Compound & Space group & Case & Theory & Remark & Result & observed \\
\hline
tetragonal lithium rhodium hydride (Li$_{4}$RhH$_{4}$) & I4/m & (001) face, 4.0 Å thick film & DFT-r2SCAN & doubtful: it includes the strain energy of another functional's geometry & surface energy γ 0.7 J/m² & - \\
trigonal SnGe$_{3}$Si$_{8}$ & P3m1 & neutral germanium vacancy (VGe) (site 2 of 3), 36 atoms/cell & DFT-PBEsol & - & calculated HOMO-LUMO energy gap ΔE$_{HL}$ 0.000 eV & - \\
rhombohedral lutetium oxide fluoride & R$\bar{3}$m & - & SevenNet-l3i5 (machine-learned potential) & - & formation energy -3.9 eV/atom & - \\
orthorhombic Sn$_{2}$NBr & Pmn2$_{1}$ & - & PBE+D3(BJ) & - & lowest Γ-point phonon frequency excluding acoustic modes (imaginary reported as negative) 46.87 cm⁻¹ & - \\
In$_{3}$Al$_{2}$GaS$_{3}$Se$_{3}$ & - & isolated sheet & PBE0@PBE & - & calculated bandgap energy 3.5 eV & - \\
monoclinic tantalum tungsten silicide (TaW$_{2}$Si$_{6}$) & C2/m & hafnium substituting for tantalum (HfTa), 1 in every 5 substituted & r2SCAN+D3(BJ)-ATM & - & DOS near E$_{F}$ (about ±0.4 eV) 0.210 states/eV per atom & - \\
alpha-dititanium trioxide(0001) slab & - & 9.3 Å thick film & DFT-PBEsol & doubtful: it includes the strain energy of another functional's geometry & surface energy γ 1.8 J/m² & - \\
tetragonal molybdenum monoboride(110) slab & - & 4.4 Å thick film & PET-MAD-S 1.6 (machine-learned potential) & - & surface energy γ 2.8 J/m² & - \\
hexagonal NbSSe & P$\bar{6}$m2 & chlorine substituting for selenium (ClSe), 1 in every 8 substituted & PBE+D3(BJ) & - & energy of substitution -1.1 eV & - \\
monoclinic Sn$_{2}$GeSi$_{7}$C$_{2}$ & Cm & - & PBEsol+D3(BJ) & doubtful: it includes the strain energy of another functional's geometry & formation energy 0.3 eV/atom & - \\
ZrSiC2 & P3m1 & (11-20) surface, 6.6 Å film & DFT-PBEsol & - & average nearest-neighbor distance ⟨d$_{NN}$⟩ 1.940 Å; z$_{max}$ − z$_{min}$ of the slab's atomic positions 4.989 Å; minimum distance between any two atoms 1.776 Å & - \\
chalcopyrite ZnGeP2 & I-42d & - & DFT-PBEsol & - & lattice constant a 5.431 Å; unit-cell parameter c 10.73 Å; mass density 4.197 g/cm^3; average nearest-neighbor distance ⟨d$_{NN}$⟩ 2.340 Å; minimum distance between any two atoms 2.339 Å & a = 5.465, c = 10.708 Å (chalcopyrite, single crystal), density 4.04 g/cm³ (chalcopyrite, 298 K) \\